Calculated properties

FeLaO3 (space group R-3c), at 8 GPa / WC / total magnetic moment per atom 0.53 Bohr magnetons per atom [measured: FeLaO3 (orthorhombic perovskite, Pnma) at ambient pressure: saturation moment per atom 0.0088 μB (single crystal, in a saturating field, weak ferromagnetic moment of canted antiferromagnet)]